formula; space group; method; net spin moment [μB per atom]
Cu2BeSnTe4; I-4; HSE06+D3; 0.0